## NbS2, sheet, two layers, turned 180°, S over S
DFT-LDA results
electronic density of states near the Fermi level (within about 0.2 eV): 0.836 states/eV per atom

## TaS2, isolated sheet, two layers, turned 180°, S over S
DFT-LDA results
electronic density of states near the Fermi level (within about 0.2 eV): 0.534 states/eV per atom

## HfSTe, isolated sheet
PBE+D3(BJ) results
electronic density of states near the Fermi level (within about 0.2 eV): 0.225 states/eV per atom